Computed values

r2SCAN+rVV10 gives the etch step (*O)SiF(CH3)2 + HF(g) → *OH + SiF2(CH3)2(g) (HF breaking the last Si-O back bond) on α-cristobalite SiO2(101) with 4.9 single silanols per nm² (1.63 nm² cell) a highest occupied eigenvalue of the reacted slab, referenced to the vacuum level, with no gas-phase products present of -8.30 eV, an E_LUMO of the reacted slab (E_vac = 0, any gas product removed) of -1.59 eV and a change in outward dipole moment per cell after the reaction step and removal of any gaseous product, relative to the surface before the step of -0.31 e Å.
r2SCAN+rVV10 predicts that the reaction Si-H* + TaCl5 → Si-Cl* + TaHCl4 (ligand's swap with surface hydrogen) on Si(100)-(2×1):H (one H per dimer atom) (1.18 nm² cell) (remark: its k-points omit Γ, so the gap may be too wide) has an E_HOMO (slab, vs. vacuum, before reaction) of -5.25 eV, a lowest unoccupied energy level of the starting slab with respect to vacuum of -3.56 eV and an E_HOMO (slab, vs. vacuum, after reaction, any gas product removed) of -5.46 eV.